Simulation summary

Calculations on trigonal ZnSn5Se3Te3 [P3m1] (on the lattice of Cd5ZnSe3Te3) with r²SCAN yield a mean distance to the nearest neighbour of 2.774 Å and a mean distance from the Sn site to its 4 nearest neighbours of 2.899 Å.

With GGA-PBEsol, we obtain for monoclinic AgAuBa [C2/m] a mean distance to the nearest neighbour of 2.978 Å, a lattice constant a of 11.71 Å, a lattice constant b of 4.806 Å, a lattice constant c of 8.267 Å, a β of the conventional cell of 134.9 ° and a mean distance from the Ba site to its 16 nearest neighbours of 3.707 Å.

With r²SCAN, we obtain for monoclinic Sn2PbMgSe4 [P2/m] (+5.4% shear strain between [100] and [010]) a mean distance to the nearest neighbour of 2.879 Å, a shortest distance from Mg to its first shell of neighbours of 2.800 Å and a longest distance from Mg to its first shell of neighbours of 2.943 Å.

With HSE06, we obtain for orthorhombic Ag3PS4 [Pmn21] (+6.75% shear strain between [001] and [010]) a mean distance to the nearest neighbour of 2.234 Å, a shortest distance from P to its first shell of neighbours of 2.040 Å and a longest distance from P to its first shell of neighbours of 2.057 Å.

Calculations on Y2Mn3FeSi4 [P-4m2] (+3% shear strain between [001] and [110]) with GGA-PBEsol yield a mean distance to the nearest neighbour of 2.438 Å, a shortest distance from Si to its first shell of neighbours of 2.294 Å and a longest distance from Si to its first shell of neighbours of 2.472 Å.

With HSE06, we obtain for InB3N4 [Amm2] (+1.5% biaxial strain in the (010) plane, other dimensions held) a mean distance to the nearest neighbour of 1.543 Å, a shortest distance from N to its first shell of neighbours of 1.340 Å and a longest distance from N to its first shell of neighbours of 1.513 Å.

With r2SCAN+D3(BJ), we obtain for triclinic C6H14AgN4O12 [P-1] (+2% biaxial strain in the (001) plane, other dimensions held) a mean distance to the nearest neighbour of 1.118 Å, a shortest distance from Ag to its first shell of neighbours of 2.161 Å and a longest distance from Ag to its first shell of neighbours of 2.191 Å.

With HSE06, we obtain for AlN (+2.25% shear strain between [11-20] and [1-100]) a mean distance to the nearest neighbour of 1.882 Å, a shortest distance from N to its first shell of neighbours of 1.882 Å and a longest distance from N to its first shell of neighbours of 1.898 Å.